Computed values

HSE06 hybrid DFT run on tetragonal Cu2AuSiS4 [I-42m], neutral Si-on-S antisite, cell size N_atoms = 32 finished: density of electronic states g(E) within roughly 0.4 eV on either side of the Fermi level = 0.289 states/eV per atom
r2SCAN meta-GGA run on Hf4TaC3N2 [Cm], neutral N vacancy (next to 4 Hf and 2 Ta), 30-atom cell finished: density of electronic states g(E) within roughly 0.4 eV on either side of the Fermi level = 0.246 states/eV per atom
HSE06 hybrid DFT run on tetragonal Al3Co2Ti [P4/mmm] finished: density of electronic states g(E) within roughly 0.4 eV on either side of the Fermi level = 0.343 states/eV per atom
r2SCAN meta-GGA run on Hf2ZrSe2Te4 [P3m1] finished: density of electronic states g(E) within roughly 0.4 eV on either side of the Fermi level = 0.164 states/eV per atom
MS1 run on La12Y3Sc [P4/mmm], neutral La interstitial, 32-atom cell finished: density of electronic states g(E) within roughly 0.4 eV on either side of the Fermi level = 1.356 states/eV per atom
HSE06 hybrid DFT run on ZrNi3Ge2 [P63/mmc], Ti substituting for Zr, 1 in 6 finished: density of electronic states g(E) within roughly 0.4 eV on either side of the Fermi level = 0.465 states/eV per atom
HSEsol run on VTa4NbC6 [P3m1], neutral Ta vacancy (site 1 of 4), 48-atom cell finished: density of electronic states g(E) within roughly 0.4 eV on either side of the Fermi level = 0.271 states/eV per atom
HSE06 hybrid DFT run on Nb2Ge [I4/mcm], neutral Ge vacancy, 24-atom cell finished: density of electronic states g(E) within roughly 0.4 eV on either side of the Fermi level = 0.605 states/eV per atom
DFT (PBEsol) run on tetragonal Al3CuNiCo [P4mm], Fe at the Ni position, on 1 of 4 sublattice sites finished: density of electronic states g(E) within roughly 0.4 eV on either side of the Fermi level = 0.408 states/eV per atom, spin polarization near EF = 4.20 %
r2SCAN+rVV10 run on monoclinic PbFrSb [C2/m] finished: density of electronic states g(E) within roughly 0.4 eV on either side of the Fermi level = 0.184 states/eV per atom
DFT (PBEsol) run on C15b Ni4PrMg, neutral Ni-on-Mg antisite, cell size N_atoms = 24 finished: density of electronic states g(E) within roughly 0.4 eV on either side of the Fermi level = 1.906 states/eV per atom, spin polarization near EF = 69.28 %, net spin magnetization integrated over the cell = 3.135 μB, maximum local spin moment = 1.590 μB
r2SCAN+rVV10 run on tetragonal Ni2NbZrGe4 [P4mm] finished: density of electronic states g(E) within roughly 0.4 eV on either side of the Fermi level = 0.444 states/eV per atom, spin polarization near EF = -15.33 %, maximum local spin moment = 0.497 μB
DFT (PBEsol) run on monoclinic HfSi2 [C2/c], Li at the Si position (next to 4 Hf and 4 Si), on 1 of 20 sublattice sites finished: density of electronic states g(E) within roughly 0.4 eV on either side of the Fermi level = 0.223 states/eV per atom
rev-vdW-DF2 run on β-AuTi3 [Pm-3n], Ni at the Ti position, on 1 of 24 sublattice sites finished: density of electronic states g(E) within roughly 0.4 eV on either side of the Fermi level = 1.103 states/eV per atom
HSE06 hybrid DFT run on orthorhombic Sn2Mn2Cu [Pmma], Al at the Sn position (6-fold site), 12.5% Al-doped finished: density of electronic states g(E) within roughly 0.4 eV on either side of the Fermi level = 0.332 states/eV per atom, spin polarization near EF = -12.79 %, net spin magnetization integrated over the cell = 30.78 μB, maximum local spin moment = 4.148 μB
r2SCAN meta-GGA run on tetragonal AlY2MgN [P4/mmm], neutral Y-on-Al antisite, cell size N_atoms = 30 finished: density of electronic states g(E) within roughly 0.4 eV on either side of the Fermi level = 0.482 states/eV per atom
HISS run on monoclinic Ba4SbS2 [P21/m], neutral Sb-on-S antisite, cell size N_atoms = 28 finished: density of electronic states g(E) within roughly 0.4 eV on either side of the Fermi level = 0.451 states/eV per atom
v2-sregTM run on trigonal AlCo2Si2 [P-3m1], Ru at the Al position, on 1 of 6 sublattice sites finished: density of electronic states g(E) within roughly 0.4 eV on either side of the Fermi level = 0.403 states/eV per atom, spin polarization near EF = -6.20 %, net spin magnetization integrated over the cell = 2.948 μB, maximum local spin moment = 1.335 μB
r2SCAN+rVV10 run on orthorhombic SnAu3Ba2Sb4 [C222], Ca at the Ba position, on 1 of 6 sublattice sites finished: density of electronic states g(E) within roughly 0.4 eV on either side of the Fermi level = 0.306 states/eV per atom
GAM run on γ-Nb4N3 [I4/mmm] finished: density of electronic states g(E) within roughly 0.4 eV on either side of the Fermi level = 0.422 states/eV per atom
r2SCAN+rVV10 run on cubic AlFe4Hf [F-43m], vanadium at the Hf position, on 1 of 4 sublattice sites (remark: doubtful) finished: density of electronic states g(E) within roughly 0.4 eV on either side of the Fermi level = 0.629 states/eV per atom, spin polarization near EF = -9.13 %, net spin magnetization integrated over the cell = 29.07 μB, maximum local spin moment = 2.312 μB
rev-vdW-DF2 run on CV2 [P-3m1], Sn substituting for V, 16.7% Sn (remark: doubtful: the average over energy may be far from the value at the Fermi level itself, and can even change the other way) finished: density of electronic states g(E) within roughly 0.4 eV on either side of the Fermi level = 0.593 states/eV per atom
TM run on rhombohedral SnCuAu2 [R3m], Zn at the Au position (11-fold site), 6.25% Zn-doped finished: density of electronic states g(E) within roughly 0.4 eV on either side of the Fermi level = 0.336 states/eV per atom
DFT-LDA run on tetragonal NiRhLa2B2N2 [P-4m2] finished: density of electronic states g(E) within roughly 0.4 eV on either side of the Fermi level = 0.312 states/eV per atom